* MnFeSiO4 (space group Pnma): HSE theoretical min. direct gap 3.13 eV
* K3LaSi2O7 (space group P63/mmc, No. 194): HSE theoretical min. direct gap 5.05 eV, theoretical band gap with SOC 5.05 eV
* Ca4N2HBr (space group R-3m): r²SCAN theoretical min. direct gap 2.62 eV
* NaLi2VS4 (space group I-42m, No. 121): HSE theoretical min. direct gap 2.70 eV, theoretical band gap with SOC 2.41 eV